Calculated properties

When HfCl4 adsorbed on a full inhibitor layer of 1,2,4-triazole (bound by triazole → C2H3N3*; 3.8 per nm²), less one molecule per cell, on clean (0001) surface of ruthenium (simulation cell cross-section 1.57 nm²) is calculated with r²SCAN+rVV10, the nearest-neighbour distance from the molecule's Cl to surface Ru is 2.44 Å, the minimum interatomic distance between Hf of the adsorbed molecule and N of the inhibitor layer is 2.07 Å, the Hf height of the precursor above the pristine layer's top heavy atom is 0.3 Å and the Q$_{Bader}$(adsorbate) is -0.18 e.
When an isolated slab with 5 metal-atom layers built from bulk P21/c ZrO$_2$ in the ($\bar{1}$11) orientation (each surface carrying 1 added HF per 44 Å²) is calculated with r²SCAN+rVV10 (remark: not checked against measurements), the average cation–F bond length for surface F coordinated to 1 cation is 2.07 Å, the average atoms-in-molecules (AIM) charge per surface F atom bonded to 1 cation is -0.79 e, the avg. bond length of surface O (CN = 3) is 2.14 Å, the average Bader charge of surface O_3c is -1.32 e, the avg. bond length of surface O (CN = 4) is 2.19 Å and the average Bader charge of surface O_4c is -1.35 e.
We ran scalar-relativistic CCSD(T) on an isolated neutral B–As atom pair (state: lowest found, energy reference: free atoms) (remark: not checked against measurements) and found that its interatomic potential energy U(r) at r = 0.8 Å is 74.05 eV, its interatomic potential energy U(r) at r = 0.9 Å is 47.07 eV, its interatomic potential energy U(r) at r = 1 Å is 29.60 eV, its interatomic potential energy U(r) at r = 1.1 Å is 17.80 eV, its interatomic potential energy U(r) at r = 1.2 Å is 9.812 eV and its interatomic potential energy U(r) at r = 1.3 Å is 4.546 eV.
When the reaction Ir(Me-amd)* → Ir* + Me-amd* on Ir(111) (Me-amd: N,N'-dimethylacetamidinate) is calculated with harmonic transition-state theory on RPBE//rev-vdW-DF2, the log10 k$_{fwd}$ (s⁻¹) at 200 °C is -2.4, the log10 k$_{fwd}$ (s⁻¹) at 300 °C is -0.1, the log10 k$_{fwd}$ (s⁻¹) at 400 °C is 1.6 and the base-10 logarithm of the per-site reverse rate constant in s⁻¹ at 300 °C and unit coverages is 8.6.